* wurtzite GaN (No. 186), Ni substitutional on Ga, charge -1, spin 1, about C1 symmetry, nucleus: Ga with 4 N at 1.91 to 1.96 Å, 3.13 Å from the atom with the most spin: hybrid DFT (HSE06) ⁶⁹Ga quadrupolar coupling constant C_Q -10.0 MHz, asymmetry of the EFG tensor 0.06, Voronoi atomic spin population ρ 0.003 electrons, l = 0 projected spin population in the atom's PAW sphere 0.001 electrons, l = 1 component of the spin population in the atom's PAW sphere 0.001 electrons, d-orbital spin population in the atom's PAW sphere 0.001 electrons
* monoclinic Ga2O3, C substitutional on O, charge +3, spin 1/2, on the O site with 3 Ga at a mean 1.91 Å, about C1 symmetry, nucleus: Ga with 5 O at 1.90 to 2.01 Å, 3.41 Å from the atom with the most spin: DD-PBE0 on HSE06 geometries (remark: this charge is never the stable one) ⁶⁹Ga quadrupolar coupling constant C_Q 31.2 MHz, Voronoi atomic spin population ρ 0.005 electrons